Q: What does DD-RSH-CAM give for Pb on Mo's site in 2H-MoS2 in P63/mmc?
A: The highest stable charge q is 0.00 e and the lower limit of the stable charge states is -2 e.

Q: What does one-shot HSE06 on r²SCAN+rVV10 orbitals and geometries give for a free-standing (110) slab of polar orthorhombic (Pca21) HfO₂ with 8 cation layers (polar axis c, with 1 HF taken up on each face per 36 Å² cell) (remark: not checked against measurements; sensitive to the arrangement of H; the k-mesh can miss a band edge)?
A: The average ionization potential of the two surfaces is 8.19 eV, the E_vac − E_CBM averaged over both faces is 2.20 eV and the calculated band-gap energy (counting any surface states) is 6.0 eV.

Q: What does HSE06 on r²SCAN geometries give for an In atom (neighbours O at 2.10, 2.11, 2.12, 2.14 and 2.18 Å; nearest metal Zn at 2.96 Å; 4.4 Å from the defect) at an O vacancy (charge +1; the missing O was bonded to 1 In and 3 Zn; nearest metals Zn at 1.8 Å, In at 2.0 Å, Zn at 2.5 Å, Zn at 2.8 Å and Zn at 3.7 Å) in amorphous oxide with a metal composition of In:Ga:Zn = 5:1:6 (remark: a learned potential made the glass; it may ionize in a larger cell; this form is never the stable one in HSE06)?
A: The integrated s spin density within the atom's PAW sphere is 0.002 electrons, the p-electron spin moment of the atom within its PAW sphere is 0.000 electrons and the net spin of d character in the atom's projector augmented-wave sphere is 0.000 electrons.

Q: What does r²SCAN+rVV10 give for NO on an initially clean (100) surface of Si₀.₅Ge₀.₅ with tilted (buckled) dimers in a p(2×2) arrangement (coverage 0.82 per nm², intact) (remark: one random arrangement of the alloy; at best metastable, as a reacted form is lower in r2SCAN+rVV10; a bond of the surface opens)?
A: The shortest interfacial N-Si bond, adsorbate N to substrate Si is 1.71 angstrom, the shortest interfacial O-Si bond, adsorbate O to substrate Si is 1.73 angstrom and the largest-magnitude change in N-O bond length on adsorption (signed) is 0.301 angstrom.

Task: estimate the RPBE at r²SCAN's lattice result for C on O's site next to C on O's site in α-Al2O3 in R-3c (charge -1, C1 symmetry).
Answer: length of the defect's C-C bond 1.604 angstrom

Q: What does PBE0-D3(BJ) give for the gas-phase reaction AsMe2(SiH3) → AsMe2 + SiH3?
A: The bond dissociation enthalpy at 298 K is 259.1 kJ mol⁻¹ and the entropy of reaction, ΔS_rxn (T = 298 K, P = 1 bar) is 159 J/(mol K).

Task: estimate the PBE0-D3(BJ)/SMD//B3LYP-D4 with no outer waters result for the aqueous conversion of [Zr(C2O4)(H2O)6]²⁺ (dodecahedral, singlet, ligand bound by 2 carboxyl O) to [Zr(C2O4)(H2O)5]²⁺ (capped trigonal prismatic, singlet, ligand bound by 2 carboxyl O) (balanced by liquid water; ligand, in any protonation state: oxalate) (remark: not checked against measurements).
Answer: standard Gibbs free energy change at 25 °C 7.1 kJ mol⁻¹

Task: estimate the PBE0-D3(BJ)//ωB97X-D3(BJ) result for the gas-phase reaction MoOCl4 + SiF(OSiH3)3 → MoOCl3F + SiCl(OSiH3)3 (second reactant: a molecular model of a fluoride; surface modeled: silica) (remark: not checked against measurements).
Answer: enthalpic barrier at 298 K from infinitely separated reactants along the singlet reaction path 83.4 kJ mol⁻¹

Task: estimate the r²SCAN ΔSCF on r²SCAN+rVV10 geometries result for a surface Ir atom (bonded to 9 Ir, and to O of the adsorbate; level with the adsorbate-free surface's top heavy atom; one of 2 alike) beside intact adsorbed W(CO)6 on bare Ir(111) (coverage 0.98 per nm²) (remark: its lab check passed, but had no case like this; at best metastable, as a reacted form is lower).
Answer: iridium 4f7/2 electron binding energy below the Fermi level after calibration against a single experimental peak 60.58 eV, binding energy offset of the iridium 4f7/2 photoemission peak from the substrate's own peak -0.23 eV, Ir 4f7/2 initial-state shift vs. the substrate line -0.24 eV and core-hole screening contribution to the Ir 4f7/2 BE shift relative to the substrate signal 0.01 eV

Task: estimate the HSE06 ΔSCF on r²SCAN+rVV10 geometries result for a surface In atom (bonded to 5 O, and to Cl of the adsorbate; 1.0 Å below the adsorbate-free surface's top heavy atom; one of 2 alike) beside the adsorbed product of the step HfCl4 → HfCl3* + Cl* on bare bixbyite In2O3(111) (coverage 0.56 per nm²) (remark: its lab check passed, but had no case like this; the product may have lower forms).
Answer: binding energy offset of the indium 3d5/2 photoemission peak from the substrate's own peak 0.08 eV

Q: What does ωB97M-V//ωB97X-D3(BJ) give for the gas-phase ion-pair formation e⁻ + InF3(CO) → InF2(CO)⁺ + F⁻ + e⁻ (remark: not checked against measurements)?
A: The thermodynamic energy threshold E_thr at 0 K is 9.50 eV.

Task: estimate the DD-RSH-CAM result for Mo on C's site in C in Fd-3m (remark: not converged with the cell's size; less sure for a partly filled d or f shell).
Answer: E(0/−) - E_VBM 4.19 eV and E_CBM - E(0/−) 1.37 eV

Q: What does PBE0-D3(BJ)//ωB97X-D3(BJ) give for the gas-phase dissociative ionization e⁻ + SF5Br → SF4Br⁺ (as loosely held pieces) + F + 2 e⁻ (remark: not checked against measurements)?
A: The thermodynamic energy threshold E_thr at 0 K is 12.91 eV.

Task: estimate the BEEF-vdW on rescaled rev-vdW-DF2 geometries result for the Si-terminated ZrSi₂(021) surface with one Si atom at 0.4 Å depth replaced by Mo (axes c < a < b, Mo relaxes off the site) (remark: the same calculation in rev-vdW-DF2 missed its lab check on pure metals; a host atom moved far off its site).
Answer: substitution energy E_sub (Mo on the Si site, elemental solid reference states) 1.60 eV and energy change on moving the impurity to this site from an equivalent site 5.3 Å below the surface -1.06 eV

Q: What does rev-vdW-DF2 give for the reaction Mo((CH3)3CN)* + O* → Mo(CH3C(CH2)(CH3)N)* + OH* on Mo(110) (remark: this method puts whole depositions too far uphill; a bond is so stretched that an adsorbate may be little more than its pieces; a ligand is bound by another atom than usual)?
A: The reaction energy with each species adsorbed separately is 0.93 eV.

Task: estimate the RPBE result for an adsorbed iridium cluster of 2 atoms on clean RuO₂(110) (unreacted with the surface) (remark: the same calculation in r2SCAN+rVV10 missed its lab check; rests on an intact structure that is metastable against reacting with the surface; the slab's magnetism may be an artefact).
Answer: energy of the heaped or upright form less the flat-lying form 1.44 eV